First-principles data

Ir3Mg2Ge (space group #194); PBEsol, quasi-harmonic to first order; PBEsol coefficient of linear thermal expansion (CLTE) at 300 K, averaged over the three axes: 10.2 10⁻⁶/K; average α_L (PBEsol, 300–1000 K): 10.7 10⁻⁶/K; PBEsol Grüneisen parameter γ at 300 K: 2.21; thermal pressure coefficient αK_T at 300 K (PBEsol): 5.57 MPa/K
Cs2RhTlH6 (space group Fm-3m); HSE06; calculated minimum direct band gap: 2.58 eV; calculated SOC-corrected band gap: 2.05 eV; crystal density: 5.63 g cm⁻³; energy relative to the most stable decomposition products: 70 meV per atom